Compound & System & Functional & Remark & Shortest Hf–O bond length [angstrom] & Longest Hf–O bond [angstrom] \\
\hline
bare (001) surface of monoclinic HfO2 & surface Hf atom (bonded to 6 O; 0.8 Å below the adsorbate-free surface's top heavy atom) beside intact adsorbed AlMe2(OiPr), areal coverage of 0.95 per square nanometer & r²SCAN+rVV10 & the surface is metastable, as it has a lower form; at best metastable, as a reacted form is lower; a bond of the surface opens & 2.04 & 2.21 \\